{"formula": "BeCd4STe4", "sg": "Imm2", "xc": "DFT (PBEsol)", "remark": "doubtful: the cell and its end members may not have kept one structure", "mixing enthalpy with respect to Imm2 Be5STe4 and Imm2 Cd5STe4 [meV atom⁻¹]": 53.92}